{"formula": "ordered W0.5Mo0.5S1.5Se0.5", "sg": "Pm", "xc": "LAK", "calculated smallest direct gap [eV]": 1.342}
{"formula": "PdRuSi", "sg": "P-62m", "case": "(0001) biaxial strain, ε = -1%", "xc": "MACE-MPA-0 (machine-learned potential)", "energy relative to the unstrained cell [meV/atom]": 1.551, "mean in-plane stress, positive in tension [GPa]": -1.860}
{"formula": "ordered VSSe0.5Te0.5", "case": "two-dimensional crystal", "xc": "LDA", "net moment [μB/atom]": 0.23}
{"formula": "MoPt5", "sg": "Cm", "case": "(001) biaxial strain, ε = +3%", "xc": "PBE", "density of states within about 0.2 eV of the Fermi level [states/eV per atom]": 0.926}
{"formula": "Au2Ge2Te5", "sg": "P-3m1", "case": "lattice parameters set to Ge2Ga2Te5 values", "xc": "LAK", "remark": "doubtful", "density of states within about 0.2 eV of the Fermi level [states/eV per atom]": 0.431}
{"formula": "ordered Ga0.5Al0.5Sb", "sg": "P-4m2", "xc": "HSE06@PBE", "calculated band gap [eV]": 0.87}
{"formula": "Na2SnPbI6", "sg": "P4/m", "xc": "PBE", "lattice constant a [Å]": 8.586, "lattice constant c [Å]": 6.189, "density [g/cm³]": 4.124, "mean distance to the nearest neighbour [Å]": 3.246}
{"formula": "CCrMo3N3", "sg": "Pm", "case": "at p = 3 GPa", "xc": "PBEsol", "longest distance from Mo to its first shell of neighbours [Å]": 2.177, "change in volume [%]": -0.785}
{"formula": "tetragonal lead titanium oxide", "case": "uniaxially strained by -1.5% along [110]", "xc": "PBE", "hole mass (harmonic mean over directions) [m_e]": 0.597, "energy relative to the unstrained cell [meV/atom]": 1.708, "uniaxial stress, positive in tension [GPa]": -2.577}
{"formula": "ordered ZnGa0.5In1.5O4", "sg": "R-3m", "xc": "MACE-MPA-0 (machine-learned potential)", "elastic constant C44 [GPa]": 55.20, "Poisson's ratio (Hill average)": 0.314, "longitudinal speed of sound in a polycrystal [km/s]": 5.860, "transverse speed of sound in a polycrystal [km/s]": 3.054, "elastic Debye temperature [K]": 437.1}
{"formula": "La2Mn2N3Cl3", "sg": "P-6m2", "xc": "PBEsol", "remark": "doubtful: it includes the strain energy of another functional's geometry", "energy of formation [eV/atom]": -0.89}
{"formula": "ordered ZnSe0.5Te0.5", "sg": "P3m1", "case": "(11-20) biaxial strain, ε = -0.5%", "xc": "Stillinger-Weber (force field)", "volume [Å³/atom]": 25.5}
{"formula": "ordered Sn0.1Si0.9", "sg": "I-4m2", "xc": "HSE06", "calculated smallest direct gap [eV]": 0.827}
{"formula": "F2HfN2Sn", "sg": "P-4m2", "xc": "rVV10", "hole mass (harmonic mean over directions) [m_e]": 1.633}
{"formula": "IrO4W", "sg": "Cmmm", "case": "uniaxially strained by -2.4% along [010]", "xc": "LDA", "calculated band gap [eV]": 0.00}
{"formula": "HfPtSe4", "sg": "P2/m", "xc": "PBE+D3(BJ)", "mean distance from the Se site to its 3 nearest neighbours [Å]": 2.611}